Simulation summary

1. AuSn2 in Fm-3m, cubic: BLYP density of states N(E) averaged over approximately EF ± 0.4 eV 0.492 states/eV per atom
2. BaAlGe in P-6m2, hexagonal, neutral hydrogen interstitial defect (H_i), cell size N_atoms = 24: DFT (PBE) density of states N(E) averaged over approximately EF ± 0.4 eV 0.437 states/eV per atom
3. SrHBr in P4/nmm, (100) surface, 8.4 Å film: r2SCAN meta-GGA calculated band-gap energy 4.45 eV
4. Cd2SSe in P4/mmm, tetragonal, neutral sulfur-on-selenium antisite defect (S_Se), supercell size: 32 atoms, reference: pure elements: r2SCAN meta-GGA formation enthalpy -0.22 eV
5. Ge5STe4 in Cm, (010) surface, 6.2 Å film: DFT (PBE) ionization energy 4.97 eV
6. NaSn2As2 (11-20) in R-3m, rhombohedral, 4.1 Å thick film: r2SCAN+SOC density of states N(E) averaged over approximately EF ± 0.2 eV 0.424 states/eV per atom
7. MgZnO2 in P-4m2, tetragonal, neutral vacancy on the oxygen sublattice (V_O), supercell size: 32 atoms, reference: pure elements: DFT (PBE) (remark: doubtful: it includes the strain energy of another functional's geometry) formation enthalpy 4.44 eV
8. Ni2AsI in P-6m2, (11-20) surface, 3.7 Å film: DFT (PBEsol) vacuum work function 4.69 eV
9. Ba2CaReS6 in I4/m: r2SCAN meta-GGA (remark: doubtful: it includes the strain energy of another functional's geometry) ΔHf -1.43 eV atom⁻¹
10. V2MnFe in P4/mmm, tetragonal, neutral vacancy on the manganese sublattice (v_Mn), cell size N_atoms = 32: DFT (PBEsol) average outward breathing displacement of the defect's nearest neighbours -0.073 Å, maximum change in position of a host atom 0.073 Å
11. chalcopyrite NaPN2 in I-42d, (110) surface, 10.5 Å film: DFT (PBEsol) calculated Eg (direct) 3.237 eV
12. GeSi2N4 in P21/m: DFT (PBE) shortest interatomic distance d_min 1.740 Å